Simulation summary

TlAgFeBr4 in I-4 by r2SCAN+U+rVV10 -> electric field gradient Vzz at Br 12.5 ×10²¹ V/m², Br quadrupolar asymmetry parameter ηQ 0.80, magnitude of CQ(Br) 93.1 MHz, Br NQR frequency ν_NQR (highest line) 51.2 MHz
Mn5V4Zn in P4/mmm, no. 123 by r2SCAN meta-GGA -> average Bader volume of V 12.0 Å³, average Bader volume of Mn 14.7 Å³, average Bader volume of Zn 14.7 Å³
Cr2MnRu in Pmmm, no. 47 by r2SCAN meta-GGA -> D(EF) 0.63 per eV per atom
MnRu4Zr5 in P4/mmm, no. 123 by r2SCAN meta-GGA -> interband ε2 at 3 eV 18, interband ε2 at 5 eV 13
As2SbSr3 in P-62m, no. 189, recoil-free γ-ray resonance absorption by antimony-121 by r2SCAN+rVV10 -> δ(Sb) relative to InSb 0.57 mm/s, nuclear quadrupole coupling constant of antimony -19.23 mm/s, electric field gradient Vzz at Sb 43.9 ×10²¹ V/m², Sb quadrupolar asymmetry parameter ηQ 0.00
Ag6Ba4F19 in I23, no. 197 by r2SCAN meta-GGA -> plasma frequency ωp 0.43 eV, rms electron group velocity at EF 0.72 ×10⁵ m/s, ρλ 206 ×10⁻¹⁶ Ω m², current spin polarization -100 %
B2CaCeO6 in R-3, no. 148 by r2SCAN with spin–orbit coupling -> valence-band spin splitting Δv 0.00 meV, VB spin-splitting coefficient α 0.00 eV Å, SOC-induced conduction-band spin splitting 0.00 meV, spin-splitting parameter α of the conduction band 0.00 eV Å
LiCdInF6 in P42nm by r2SCAN meta-GGA -> E_hull 30 meV/atom, E_coh 3.92 eV per atom, ρ_calc 4.85 g/cc